When Zn5Pd5Zr2 (Cm) (+1.6% biaxial strain in the (001) plane, other dimensions held) is calculated with PBE, the density of states within about 0.4 eV of the Fermi level is 0.534 states/eV per atom, the energy relative to the unstrained cell is 6.925 meV/atom and the mean in-plane stress, positive in tension is 4.189 GPa.
We ran PBE on Sr3Ru2O7 (I4/mmm) (-1.5% biaxial strain in the (100) plane) and found that its density of states within about 0.4 eV of the Fermi level is 0.405 states/eV per atom, its spin polarisation near the Fermi level is -23.66 %, its largest spin moment on one atom is 1.329 μB, its energy relative to the unstrained cell is 6.634 meV/atom and its mean in-plane stress, positive in tension is -4.971 GPa.
We ran LDA on ReMo2TiS8 (Pmm2) and found that its density of states within about 0.4 eV of the Fermi level is 0.454 states/eV per atom.
When SbBN2 (P3m1) is calculated with r2SCAN+rVV10, the density of states within about 0.4 eV of the Fermi level is 0.194 states/eV per atom.
We ran PBEsol on TiHfCN (Cm) (+0.75% uniaxial strain along [010]) and found that its density of states within about 0.4 eV of the Fermi level is 0.285 states/eV per atom, its energy relative to the unstrained cell is 0.840 meV/atom and its uniaxial stress, positive in tension is 3.474 GPa.
When Chevrel-phase Mo6BaS8 (-0.5% biaxial strain in the (0001) plane) is calculated with r²SCAN, the density of states within about 0.4 eV of the Fermi level is 0.463 states/eV per atom, the energy relative to the unstrained cell is 0.354 meV/atom and the mean in-plane stress, positive in tension is -0.606 GPa.
We ran PBEsol on MoWS3O (Imm2) (remark: doubtful: the cells may differ in a second way, such as a distortion that only some of them made, so their differences needn't come from the stated change) and found that its density of states within about 0.4 eV of the Fermi level is 0.565 states/eV per atom and its energy relative to the Amm2 order is 50.33 meV/atom.
When ordered W0.25Mo0.75Te2 (Pm) (+3% biaxial strain in the (001) plane) is calculated with r²SCAN, the density of states within about 0.4 eV of the Fermi level is 0.340 states/eV per atom.
When Ni3Ag2SbO8 (R-3m) (at 12 GPa) is calculated with PBEsol, the density of states within about 0.4 eV of the Fermi level is 0.419 states/eV per atom, the spin polarisation near the Fermi level is 70.11 % and the largest spin moment on one atom is 0.747 μB.
When AlV4C3 (P6_3/mmc) (on the lattice of Nb4AlC3) is calculated with PBE, the density of states within about 0.4 eV of the Fermi level is 0.772 states/eV per atom.
When Ni4CaO8 (R-3m) is calculated with optB86b-vdW, the density of states within about 0.4 eV of the Fermi level is 0.516 states/eV per atom, the spin polarisation near the Fermi level is 38.41 % and the largest spin moment on one atom is 1.284 μB.
When Ti3NbO8 (C2/m) (-1.2% biaxial strain in the (100) plane) is calculated with PBEsol (remark: doubtful: the average over energy may be far from the value at the Fermi level itself, and can even change the other way), the density of states within about 0.4 eV of the Fermi level is 0.342 states/eV per atom.